## B1 N1 [Fmm2], +4.5% biaxial strain parallel to (010), zero out-of-plane strain
rev-vdW-DF2 results
nearest-neighbor distance averaged over all atoms: 1.515 Å
shortest N–neighbor distance in the first coordination shell: 1.515 Å
longest center-to-vertex distance in the N coordination polyhedron: 1.516 Å

## Ca1 O4 Sn3, two-dimensional structure
PBEsol results
nearest-neighbor distance averaged over all atoms: 2.167 Å
vertical distance between the top and bottom atoms: 2.209 Å
a-axis lattice constant: 4.217 Å
unit-cell parameter b: 7.089 Å
average nearest-neighbor distance at the 4-coordinate Ca site: 2.216 Å

## H2 Na2 O1 S1 [Pm], +1.6% [001] uniaxial strain, lateral dimensions fixed
LDA results
nearest-neighbor distance averaged over all atoms: 1.547 Å
shortest O–neighbor distance in the first coordination shell: 0.978 Å
longest center-to-vertex distance in the O coordination polyhedron: 0.978 Å

## S2 Se1 Te1 Ti2, two-dimensional structure
PBE results
nearest-neighbor distance averaged over all atoms: 2.501 Å
vertical distance between the top and bottom atoms: 3.234 Å
a-axis lattice constant: 3.503 Å
unit-cell parameter b: 6.128 Å
average nearest-neighbor distance at the 6-coordinate Ti site: 2.553 Å

## Pt1 S2 Se2 Sn1, two-dimensional structure, under an in-plane biaxial strain of +2.4%
PBE results
nearest-neighbor distance averaged over all atoms: 2.513 Å
vertical distance between the top and bottom atoms: 3.047 Å
shortest Sn–neighbor distance in the first coordination shell: 2.631 Å
longest center-to-vertex distance in the Sn coordination polyhedron: 2.732 Å

## ZrHf3O8 [Pmmm], on the lattice of ZrTi3O8
PBEsol results
nearest-neighbor distance averaged over all atoms: 1.987 Å
average nearest-neighbor distance at the 6-coordinate Hf site: 1.995 Å

## Hf3 Si4 Zr1 [Pmm2], in the ZrTi3Si4 lattice
PBE results
nearest-neighbor distance averaged over all atoms: 2.626 Å
average distance from the Hf site to the atoms in its nearest-neighbour shell: 2.832 Å

## Bi2 Ga1 Sb1 Te6 [Cm], +1.5% biaxial strain parallel to (100), zero out-of-plane strain
rev-vdW-DF2 results
nearest-neighbor distance averaged over all atoms: 2.974 Å
shortest Bi–neighbor distance in the first coordination shell: 3.112 Å
longest center-to-vertex distance in the Bi coordination polyhedron: 3.310 Å